Simulation summary

Zr3MoSe6 [R-3, rhombohedral] | PET-OMat-S (machine-learned potential) | V/N 22.5 Å3/atom
HgGa4As4Se [R3m, rhombohedral], uniaxial [1-100] strain of +1.2% | r2SCAN | V/N 24.0 Å3/atom
W3Co3Al2 [R32, rhombohedral] | PBEsol | density of states within about 0.2 eV of the Fermi energy 0.834 states/eV per atom
Cu3SbSe4 [I-42m], -1% uniaxial strain along [001] | OFR2 | density of states within about 0.2 eV of the Fermi energy 0.321 states/eV per atom | energy relative to the unstrained structure 0.508 meV atom⁻¹ | uniaxial stress σ (positive in tension) -0.372 GPa
TiPt2Se4Te2 [Cm, monoclinic] | vdW-DF-C09 | density of states within about 0.2 eV of the Fermi energy 0.289 states/eV per atom
MoSn3S6Se2 [Pm, monoclinic] | LDA (remark: doubtful: it includes the strain energy of another functional's geometry) | E_f -0.59 eV per atom
Ga2TaSbO8 [Cmmm, orthorhombic], at 12 GPa | HSE06 | V/N 10.3 Å3/atom
Ba2SnTiO6 [P4/mmm], started as P4/mmm | HSEsol | calculated band gap 3.92 eV
C48H20Cl4 [P-1] | optB86b-vdW | calculated smallest direct gap 2.102 eV
8H-carborundum, sheared by +3.6% between the [11-20] and [1-100] axes | G0W0+BSE | reflectivity R(λ = 589 nm) 21.12 % | real refractive index (589 nm) 2.701 [measured: unstrained SiC (phase not stated): refractive index 2.6 (at 1550 nm, approximate)]
Sc6Zr3SO2 [C2/m, monoclinic], sheared by +4.5% between the [001] and [010] axes | HISS+SOC | density of states within about 0.4 eV of the Fermi energy 0.556 states/eV per atom
Sn2Sb2Te3S2 [Cm, monoclinic] | MACE-MPA-0 (machine-learned potential) | V/N 32.3 Å3/atom